{"compound": "Mo(110)-(2×1) with 0.5 ML of O in threefold hollow sites", "system": "surface Mo atom (bonded to O and 10 Mo, and to Cl of the adsorbate; 1.1 Å below the adsorbate-free surface's top heavy atom; one of 3 alike) beside intact adsorbed WCl5, coverage 0.89 × 10¹⁴ cm⁻²", "method": "r2SCAN on r2SCAN+rVV10 geometries", "remark": "partly dissociated, with a bond stretched by over 18%; at best metastable, as a reacted form is lower", "ground-state QTAIM charge of Mo [e]": 0.47, "spread of initial-state Mo 3d5/2 binding-energy shifts over like sites (maximum minus minimum) [eV]": 0.10}